TiSSe, two-dimensional crystal by DFT-PBE => near-Fermi-level density of states (DOS, window half-width ≈ 0.2 eV) 0.237 states/eV per atom
In2Zr3Sr3N2 (P-4m2), (001) plane strained biaxially by +1.2% by DFT-PBE => near-Fermi-level density of states (DOS, window half-width ≈ 0.2 eV) 0.582 states/eV per atom
TiNbSiGe (Pmmm) by DFT-PBE => near-Fermi-level density of states (DOS, window half-width ≈ 0.2 eV) 0.609 states/eV per atom, ⟨vF⟩ 4.597 10⁵ m/s
CrMo2NbN4 (P2/m), uniaxial strain ε = +0.75% along [100] by DFT-PBEsol => near-Fermi-level density of states (DOS, window half-width ≈ 0.2 eV) 0.531 states/eV per atom, electron spin polarization in an energy window around EF -5.54 %, strain energy 0.730 meV/atom, uniaxial stress (tension positive) 3.394 GPa
cubic vanadium carbide by DFT-PBE => near-Fermi-level density of states (DOS, window half-width ≈ 0.2 eV) 0.578 states/eV per atom, ⟨vF⟩ 4.578 10⁵ m/s, Hill-averaged shear modulus GH 207.8 GPa, polycrystalline Young's modulus (Hill) 507.6 GPa, C11 639.3 GPa, C12 136.1 GPa; vs measured: shear modulus 157 GPa (298 K), Young's modulus 434 GPa (B1)
beta-MgPd3 (Pm-3m) by DFT-PBE => near-Fermi-level density of states (DOS, window half-width ≈ 0.2 eV) 1.003 states/eV per atom, Hill-averaged shear modulus GH 39.48 GPa, polycrystalline Young's modulus (Hill) 107.6 GPa, C11 156.6 GPa, C12 117.0 GPa, C44 62.51 GPa
Sn2Cu3Ni3 (R3m) by LDA (VWN) => near-Fermi-level density of states (DOS, window half-width ≈ 0.2 eV) 0.454 states/eV per atom
FePt3 (Pm-3m), in the Ni3Fe lattice by DFT-PBE => near-Fermi-level density of states (DOS, window half-width ≈ 0.2 eV) 1.071 states/eV per atom, ⟨vF⟩ 3.802 10⁵ m/s, electron spin polarization in an energy window around EF -35.09 %, Hill-averaged shear modulus GH 271.7 GPa, polycrystalline Young's modulus (Hill) 732.0 GPa, C11 1020 GPa
Hf3C2 (P6_3/mmc) by optB88-vdW => near-Fermi-level density of states (DOS, window half-width ≈ 0.2 eV) 0.271 states/eV per atom
InPt2Sb (P2_1/m) by DFT-PBE => near-Fermi-level density of states (DOS, window half-width ≈ 0.2 eV) 0.458 states/eV per atom
AlNi (R-3m) by DFT-PBE => near-Fermi-level density of states (DOS, window half-width ≈ 0.2 eV) 0.406 states/eV per atom
indium monosulfide (Fm-3m), in the InSe lattice by DFT-r2SCAN => near-Fermi-level density of states (DOS, window half-width ≈ 0.2 eV) 0.525 states/eV per atom, ⟨vF⟩ 7.199 10⁵ m/s, C11 19.74 GPa, C12 44.72 GPa, C44 20.54 GPa